Calculated properties

PBE hop and exchange barriers with kinetic Monte Carlo run on Pd deposited on Rh(100) at 410 K and 0.05 ML/s finished: fraction exchanged into the seed = 0.0 %
PBE hop and exchange barriers with kinetic Monte Carlo run on Cu on Cu(100) at +2% strain, at 325 K and 0.1 ML/s finished: fraction exchanged into the seed = 0.0 %